First-principles data

Q: What does rev-vdW-DF2 give for substitutional Nb on the Hf site (Nb_Hf) (12-fold site) in Hf6GeAs2 [No. 157] (1 in 18) (remark: doubtful: it includes the strain energy of another functional's geometry)?
A: The energy of substitution is 0.48 eV.

Task: estimate the GGA-PBEsol result for La2Co7PtSi2 [C2/m].
Answer: electronic DOS in a window of about ±0.4 eV centered on the Fermi energy 1.180 states/eV per atom, spin polarization near the Fermi level -43.12 %, largest local spin magnetic moment μ_spin 0.850 μB and energy of mixing ΔE_mix (reference states: LaPt4Si and LaCo4Si, both in space group Cmmm) -44.16 meV atom⁻¹

Task: estimate the r²SCAN result for a film, in (110) orientation, of CuPd8 (about 12 Å thick ({100} on the underlying cubic axes), with Pt for the outermost Pd).
Answer: vacuum work function 5.75 eV

Task: estimate the HSE result for WTi4Ge3(101) surface [No. 140] (9.0 Å film) (remark: doubtful: it includes the strain energy of another functional's geometry).
Answer: specific surface energy 2.07 J/m^2